First-principles data

With r²SCAN, we obtain for AgTlTe (P4/nmm) a CBM effective mass of 0.18 mₑ.
Calculations on CuSn4 (Ccce) (+2% uniaxial strain along [010], other dimensions held) with PBEsol yield a minimum optical phonon frequency ω_min at the Γ point (imaginary modes negative) of 35.44 cm^-1.
With r²SCAN, we obtain for Mg₂B (No. 164) a mean atomic volume of 15.8 Å³ per atom.
Calculations on Al₈P₃As₄Sb (No. 6) with GW (G₀W₀@r2SCAN) yield a calculated minimum direct band gap of 1.687 eV.
With optB88-vdW, we obtain for RuAgGaAl (No. 216) a mean atomic volume of 15.0 Å³ per atom.
With rev-vdW-DF2, we obtain for Ra2AsI (R-3m) a heat of formation of -1.50 eV/atom.
Calculations on BaPbCdO2Br2 (Cm) with HSE06 yield a heat of formation of -1.68 eV/atom.
Calculations on Zn₃S₂Te (No. 156) with r²SCAN yield an a of 3.986 Å, a c lattice constant of 9.769 Å, a ρ_calc of 4.792 g/cm3, a mean NN distance of 2.377 Å, a minimum first-shell distance around Zn of 2.314 Å and a maximum first-shell Zn–neighbour separation r_max of 2.636 Å.
Calculations on Ta₄CuGa (No. 97) with LDA (remark: without LO-TO splitting) yield a maximum zone-center phonon frequency (no LO-TO splitting) of 299 cm^-1.
Calculations on ZrNbRu₂ (No. 123) with PBEsol yield a mean atomic volume of 16.1 Å³ per atom.
With PBEsol, we obtain for Ca2Pd4SiGeP2 (Amm2) a calculated E_gap of 0.00 eV.
Calculations on Mg₃Hf₅ZrIn₃ (No. 2) with PET-OMAD-S (machine-learned potential) yield a VRH shear modulus G of 36.61 GPa, an isotropic Young's modulus in the Voigt–Reuss–Hill (VRH) scheme of 95.64 GPa, a highest Gamma-point phonon wavenumber of the calculated cell of 265.3 cm^-1, an enthalpy of mixing ΔH_mix from the P4/mmm end members MgZr₂In and MgHf₂In of -0.787 meV atom⁻¹, a ν_VRH of 0.306 and a vL (polycrystal) of 3.746 km s⁻¹.